| crystal | system | method | remark | isotropic component of the germanium-73 hyperfine tensor [MHz] | uniaxial part (A∥ − A_iso)/2 of the Ge-73 hyperfine tensor [MHz] |
|---|---|---|---|---|---|
| Ge | substitutional Au, at the measured lattice, charge 0, spin 1/2, about Cs symmetry, nucleus: Ge with 3 Ge at 2.43 to 2.48 Å and 1 Au at 2.48 Å, with the most spin, mean of 2 alike | DD-PBE0 on HSE06 geometries | sensitive to the k-mesh; rough, as it's sensitive to the k-mesh; the isotropic part lacks core polarization | -31.7 | -6.66 |